DFT results

* Y₂Sc₂Si₂O (space group No. 139): r2SCAN meta-GGA d ln μ/d ln V of the magnetic moment μ 0.40, incompressibility K 98.4 GPa
* Fe₂V₄O₁₃ (space group No. 14): r2SCAN+U d ln μ/d ln V of the magnetic moment μ 0.02, incompressibility K 37.0 GPa
* Y3RuSn3 (space group C2/m): r2SCAN meta-GGA d ln μ/d ln V of the magnetic moment μ 3.50, incompressibility K 81.0 GPa
* Ni₉IrPt₂ (space group No. 123): r2SCAN meta-GGA d ln μ/d ln V of the magnetic moment μ 0.89, incompressibility K 230 GPa
* CrVSe₄ (space group No. 10): r2SCAN+rVV10 d ln μ/d ln V of the magnetic moment μ 0.26, incompressibility K 31.9 GPa
* Ti₂NbFe (space group No. 123): r2SCAN meta-GGA d ln μ/d ln V of the magnetic moment μ 5.14, incompressibility K 137 GPa
* Bi₂FeF₈ (space group No. 12): r2SCAN+U d ln μ/d ln V of the magnetic moment μ 0.00, incompressibility K 61.5 GPa
* Sc4CoPt2 (space group R-3m): r2SCAN meta-GGA d ln μ/d ln V of the magnetic moment μ 2.22, incompressibility K 111 GPa
* MnCoPtAl (space group No. 216): r2SCAN meta-GGA d ln μ/d ln V of the magnetic moment μ 0.40, incompressibility K 185 GPa
* MnPd9In2 (space group P4/mmm): r2SCAN meta-GGA d ln μ/d ln V of the magnetic moment μ 0.31, incompressibility K 161 GPa
* CoPt₄ (space group No. 87): r2SCAN meta-GGA d ln μ/d ln V of the magnetic moment μ 0.46, incompressibility K 241 GPa
* VFeRhZn (space group No. 216): r2SCAN meta-GGA d ln μ/d ln V of the magnetic moment μ 2.44, incompressibility K 177 GPa